DFT results

[r2SCAN+rVV10] methylated amorphous SiO2 with 2.8 Si-CH3/nm² and 1.4 OH/nm² (model of SiOCH), reaction [C4H12NSi]* + Ru(dmbd)(CO)3 → [C4H12NSi]Ru(dmbd)(CO)2* + CO (Ru(dmbd)(CO)3 = tricarbonyl(2,3-dimethylbutadiene)ruthenium) at a full inhibitor layer of bis(dimethylamino)dimethylsilane (bound by SiMe2(NMe2)2 + H* → SiC4H12N* + C2H7N; 0.7 per nm²), supercell area of 1.45 nm² (remark: not checked against measurements; one patch of a glass that a learned potential made; the slab may have a lower form): final-state energy with products adsorbed, relative to reactants at infinite separation = 0.68 eV, energy of the separated products relative to the separated reactants = 0.89 eV
[rev-vdW-DF2] surface reaction NH3(ads) + O(ads) → NH2(ads) + OH(ads) on Ir(111) (remark: not checked against measurements): reaction energy at infinite separation of the adsorbed species = 0.56 eV
[r2SCAN+rVV10//rev-vdW-DF2] reaction NH* + O* → OH* + N* on Mo/N-terminated β-Mo2N(001) (remark: not checked against measurements): reaction energy at infinite separation of the adsorbed species = 0.25 eV
[RPBE//rev-vdW-DF2] reaction Ni(acac)* → Ni* + acac* on Ni(111), acac: acetylacetonate (remark: this method puts whole depositions too far uphill): reaction energy at infinite separation of the adsorbed species = 1.34 eV
[rev-vdW-DF2] reaction Ti(cyclo[CCHCHCHCH])(CH3)2(Cp)* → Ti(CH3)2(Cp)* + cyclo[CCHCHCHCH]* on Al-terminated Al3Ti(110) (remark: this method puts whole depositions too far uphill): reaction energy at infinite separation of the adsorbed species = 0.05 eV
[RPBE//rev-vdW-DF2] reaction dmpd* + O* → CH3C(CH)CHC(CH2)CH3* + OH* on Ru(10-15), dmpd: 2,4-dimethylpentadienyl (remark: not checked against measurements): reaction energy at infinite separation of the adsorbed species = 0.96 eV
[rev-vdW-DF2] NH3(ads) → NH2(ads) + H(ads) on Mo(110) at a PhEt precoverage of 1.1 nm⁻², 1.75 nm² cell, PhEt: ethylbenzene (remark: not checked against measurements): reaction energy at infinite separation of the adsorbed species = -0.87 eV
[optB88-vdW//rev-vdW-DF2] CH3NH2* → CH3* + NH2* on the N-terminated ε-TaN(10-11) surface (remark: not checked against measurements): reaction energy at infinite separation of the adsorbed species = -1.48 eV
[optB88-vdW//rev-vdW-DF2] reaction H2O* + Cl* → HCl* + OH* on Mo/Si-terminated tetragonal MoSi2(110) (remark: not checked against measurements): reaction energy at infinite separation of the adsorbed species = 0.82 eV
[optB88-vdW//rev-vdW-DF2] CCCC* → CCC* + C* on the Si-terminated (011) surface of MnP-type RhSi (b < a < c) (remark: not checked against measurements): reaction energy at infinite separation of the adsorbed species = 1.36 eV
[optB88-vdW//rev-vdW-DF2] the reaction SiH2N(CH3)2* → SiHN(CH3)2* + H* on Si-terminated Mo3Si(110) (remark: not checked against measurements): reaction energy at infinite separation of the adsorbed species = 0.36 eV
[optB88-vdW//r2SCAN+rVV10] amorphous Si3N4 film surface with NH2 and NH site densities of 4.3 and 4.3 nm⁻², respectively, reaction N-H* + SiH3Me → N-SiH2Me* + H2 (SiH3Me = methylsilane), supercell area of 1.16 nm² (remark: not checked against measurements; its edge-sharing tetrahedra may be unusually reactive; one patch of a glass that a learned potential made; the slab has a lower form): final-state energy with products adsorbed, relative to reactants at infinite separation = -0.94 eV, energy of the separated products relative to the separated reactants = -0.82 eV, by-product desorption energy = 0.11 eV